Computed values

Crystal, Theory, Remark, Segregation energy from its most stable site in bulk Ru (negative if bound) [eV]
C diffusion along the (10-11)[1-210] symmetric tilt grain boundary in hcp Ru, DFT (PBEsol), the same calculation in r2SCAN missed its lab check, -0.46